With r²SCAN, we obtain for Mo migration by the vacancy mechanism in ScAl (Pm-3m) (starting from Mo on Sc's site and a vacancy of Sc, whose lowest pair has Mo moved to Al's site) (remark: not checked against measurements; the host rearranges differently round the pair and the lone vacancy) an impurity–vacancy binding energy (positive if attractive) of 0.65 eV.
With r²SCAN, we obtain for a vacant O site near the interface of the ZrO2/SiO2 stack on the (001) face of Si (2.7 Å inside a-SiO2, from interface 3, the second interface of SiO2 with ZrO2, site with 1 Si + 1 Zr neighbours) (remark: one site in one model; includes a wider rearrangement of the stack; the same calculation in HSE06 missed its lab check) a thermodynamic transition level ε(+2/+1) relative to the Si valence band maximum of 0.02 eV.
Calculations on the aqueous cleavage of the Si-N bond of SiF3-N(CH3)SiH3 (a cluster model of SiCN) by HF2⁻ (3 further explicit waters, etchant at 1 mol/L, associative path) with ωB97M-V/SMD//B3LYP-D4 (remark: this method missed its lab check; the change with temperature is unreliable; ωB97M-V's Si-N barriers are far below those from measured etch rates) yield a maximum Gibbs energy rise from the reactants or any minimum to a later transition state at 80 °C of 37.8 kJ/mol and a log10(k_Eyring/s⁻¹) per bond at 80 °C with 1 mol/L etchant of 7.3.
With HSE06, we obtain for a missing oxygen atom with 2 added hydrogen atoms near the Si(001)/Si4O5N2 interface (Si side of interface 2, d = 0.6 Å) (remark: one site in one model; a metastable level; this method missed its lab check) a thermodynamic transition level ε(+2/+1) relative to the Si valence band maximum of 0.58 eV.
With HSE06, we obtain for O interstitial near the interface of noncrystalline SiO2 on noncrystalline InGaZnO4 (model 2) (6.3 Å into the amorphous InGaZnO4 from interface 2, bonded to 1 Ga + 1 In + 1 Zn at charge +2, bonded to 1 Ga + 1 In + 1 Zn at charge -2) (remark: one site in one model; the defect moves or rebonds away from this site) a net magnetic moment (spin only) in charge state 0 of 0.00 μB, a distance from the O atom to its nearest bonded neighbor, Zn, in the 0 charge state of 1.994 Å and a Q(O) from IAO analysis, charge state 0 of -1.06 e.
Calculations on O interstitial near the amorphous Al2O3/amorphous In3GaZn2O8 interface (2.5 Å into the amorphous In3GaZn2O8 from interface 2, bonded to 1 Ga + 2 In + 1 Zn at charge +1, bonded to 3 In + 1 Zn at charge -2) with r²SCAN (remark: one site in one model; not converged with the cell's size; the same calculation in HSE06 missed its lab check) yield an effective correlation energy U_eff at charge state -1 of -0.84 eV.
With rev-vdW-DF2, we obtain for Ru(C6H6)(chd) adsorbed on Ru(0001) precovered with 7.5 CO per nm² (1.59 nm² cell, chd: 1,3-cyclohexadiene) (remark: this method missed its lab check on clean surfaces) an adsorption energy E_ads (negative = bound) of -2.04 eV and a coverage-induced change in adsorption energy from the clean surface (positive if weaker) of -0.28 eV.
With HSE06, we obtain for Sc on Zr's site next to Ta on Zr's site in monoclinic ZrO2 (P21/c) (charge +1, spin 1/2, about C1 symmetry, nucleus: Zr with 7 O at 2.06 to 2.23 Å, 2.2 Å from the atom with the most spin) (remark: the isotropic part lacks core polarization) an axial hyperfine parameter b of ⁹¹Zr (defined by A∥ = a + 2b) of 0.64 MHz.
With HSE06 ΔSCF, we obtain for an O atom (bonded to 3 Si at 1.77 to 1.87 Å; 0.7 Å from the defect's centre; 3.2 Å into the amorphous Si2N2O from the interface) at an N vacancy (charge +1; 2.7 Å into the amorphous Si2N2O from the interface) in a stack of Si2N2O/Si(001) (remark: atoms' shifts narrowly missed their lab check; one small model of the interface; atoms move off their sites) an O 1s BE shift vs. the same atom without the defect of 2.08 eV.
Calculations on the aqueous cleavage of the Si-O bond of Si(CH3)(OH)2-OSiH3 (a cluster model of a low-k organosilicate) by H2O2 (keeping its O-O bond) (3 additional explicit water molecules, 1 M etchant, associative mechanism) with ωB97M-V/SMD//B3LYP-D4 (remark: this method missed its lab check) yield a maximum Gibbs energy rise from the reactants or any minimum to a later transition state at 25 °C of 101.7 kJ/mol, a log10(k_Eyring/s⁻¹) per bond at 25 °C with 1 mol/L etchant of -5.0 and a base-10 logarithm of the second-order rate constant per bond in L/(mol·s) from the Eyring equation at 25 °C and infinite dilution of -5.0.
With rev-vdW-DF2, we obtain for the reaction Cu(P(CH3)3)(acac)* → Cu(P(CH3)3)* + acac* on Al/Cu-terminated θ-CuAl2(101) (acac: acetylacetonate) (remark: this method puts whole depositions too far uphill) a ΔE of reaction with adsorbates at infinite separation of -1.12 eV.
With r²SCAN+rVV10, we obtain for Mg,Nb-codoped polar orthorhombic ZrO2 (Pca2₁) with 6.25% Mg and 12.5% Nb on the cation sites (mechanically free, single Zr26Nb4Mg2O64 SQS, monodomain, long axis as 1, polarization as 3, sign of P taken from the fluorite reference) (remark: not checked against measurements) a piezoelectric modulus e33 of -1.78 C/m², a piezoelectric modulus e31 of -2.40 C/m², a piezoelectric modulus e32 of -2.14 C/m², a piezoelectric modulus e15 of -0.31 C/m² and a piezoelectric modulus e24 of 0.79 C/m².